Calculated properties

Within PBE, chalcopyrite CuGaTe2 (I-42d) (+1.6% biaxial strain in the (001) plane) is found to have a strain perpendicular to the (001) plane of -1.737 %.
Within PBE+D3(BJ), alpha-mercuric iodide ((001) in-plane biaxial strain of +2.4%) is found to have a strain perpendicular to the (001) plane of -3.501 %.
K₂OsCl₅Br (I4mm) ((001) in-plane biaxial strain of -3%) was studied in PBE, where its strain perpendicular to the (001) plane equals 3.049 %.
Within rev-vdW-DF2, T-phase bismuth ferrite ((001) in-plane biaxial strain of -0.8%) is found to have a strain perpendicular to the (001) plane of 1.006 %.
Within PBEsol, InGa₄As₂Sb₃ (I4̄m2) ((001) in-plane biaxial strain of +0.8%) is found to have a strain perpendicular to the (001) plane of -0.778 %.
Within PBEsol, Ga₆InAlN₈ (P4̄2m) ((001) in-plane biaxial strain of +0.5%) is found to have a strain perpendicular to the (001) plane of -0.564 %.
GeSi2O6 (C222) (+3% biaxial strain in the (001) plane) was studied in PBEsol, where its strain perpendicular to the (001) plane equals -3.870 %.
Rb3Na2Br5 (I4/mmm) (+3% biaxial strain in the (001) plane) was studied in PBE, where its strain perpendicular to the (001) plane equals -1.027 %.
Within PBEsol, BaMg₂Pb₂ (P4/nmm) ((001) in-plane biaxial strain of +0.75%) is found to have a strain perpendicular to the (001) plane of -0.633 %.
macedonite (lead titanate) ((001) in-plane biaxial strain of -1.5%) was studied in PBEsol, where its strain perpendicular to the (001) plane equals 5.428 %.
MgRuSn₄ (I4/mcm) ((001) in-plane biaxial strain of +2.4%) was studied in PBE, where its strain perpendicular to the (001) plane equals -1.104 %.
NaKNiF₄ (I4mm) ((001) in-plane biaxial strain of +2.4%) was studied in PBEsol, where its strain perpendicular to the (001) plane equals -1.417 %.
InBP₂ (P4̄m2) ((001) in-plane biaxial strain of +4.5%) was studied in r²SCAN, where its strain perpendicular to the (001) plane equals -3.007 %.
Si₅C₄Ge (I4̄) ((001) in-plane biaxial strain of +1%) was studied in PBE, where its strain perpendicular to the (001) plane equals -0.662 %.
Within PBE, Fe₂Co₂PtNi (P4mm) ((001) in-plane biaxial strain of +2.4%) is found to have a strain perpendicular to the (001) plane of -3.346 %.
WMoGeSi3 (P4mm) (+2% biaxial strain in the (001) plane) was studied in r²SCAN, where its strain perpendicular to the (001) plane equals -0.674 %.
manganese dioxide (MnO₂) (P4₂nm) ((001) in-plane biaxial strain of +3%) was studied in r²SCAN, where its strain perpendicular to the (001) plane equals -1.946 %.
chalcopyrite cadmium silicon arsenide ((001) in-plane biaxial strain of +3%) was studied in PBE, where its strain perpendicular to the (001) plane equals -3.777 %.
β-molybdenum digermanide (I4/mmm) ((001) in-plane biaxial strain of -0.5%) was studied in PBEsol, where its strain perpendicular to the (001) plane equals 0.248 %.
KNiPS4 (P42/mnm) (+1% biaxial strain in the (001) plane) was studied in r²SCAN, where its strain perpendicular to the (001) plane equals -0.724 %.
chalcopyrite zinc silicon arsenide (I4̄2d) ((001) in-plane biaxial strain of -1%) was studied in PBEsol, where its strain perpendicular to the (001) plane equals 0.979 %.
CeFeCoGe2 (I-4m2) (-1% biaxial strain in the (001) plane) was studied in PBEsol, where its strain perpendicular to the (001) plane equals 0.963 %.
Within r²SCAN, α-NaOH (Cmcm) (+4.5% biaxial strain in the (001) plane) is found to have a strain perpendicular to the (001) plane of -1.372 %.
ZrCuInBi (P4/nmm) ((001) in-plane biaxial strain of -1%) was studied in PBE (remark: doubtful), where its strain perpendicular to the (001) plane equals 1.174 %.
rutile titanium dioxide ((001) in-plane biaxial strain of -2%) was studied in PBEsol, where its strain perpendicular to the (001) plane equals 1.447 %.
Within PBEsol, LiAg₃ (I4/mmm) ((001) in-plane biaxial strain of +1.5%) is found to have a strain perpendicular to the (001) plane of -2.079 %.
Within PBE, V6Cu2CO (P4/mmm) (+1.5% biaxial strain in the (001) plane) is found to have a strain perpendicular to the (001) plane of -1.126 %.
layered perovskite Sr2MoO4 (I4/mmm) (+1.5% biaxial strain in the (001) plane) was studied in PBEsol, where its strain perpendicular to the (001) plane equals -1.105 %.
defect chalcopyrite ZnGa2Se4 (I-4) (+1% biaxial strain in the (001) plane) was studied in PBEsol, where its strain perpendicular to the (001) plane equals -0.984 %.
LiMg₁₄BiO₁₆ (P4/mmm) ((001) in-plane biaxial strain of -1%) was studied in PBEsol, where its strain perpendicular to the (001) plane equals 0.665 %.
TiHfCN (P4/mmm) ((001) in-plane biaxial strain of +2.25%) was studied in PBE, where its strain perpendicular to the (001) plane equals -0.867 %.
Within PBE, PbFCl-type zirconium oxysulfide ((001) in-plane biaxial strain of +0.75%) is found to have a strain perpendicular to the (001) plane of -0.584 %.